Computed values

With r2SCAN meta-GGA, we obtain for an O atom (bonded to 1 In and 3 Zn; 3.48 Å from the defect) at interstitial H (charge +1; as a hydroxyl; nearest metals Zn at 2.4 Å, In at 2.6 Å, In at 2.7 Å, Zn at 2.9 Å and Zn at 3.0 Å) in a-InGaZnO4 model prepared by cooling at 3 K/ps (remark: such values missed their lab check; a learned potential made the glass) a ¹⁷O C_Q of -1.69 MHz and a η (EFG) of 0.18.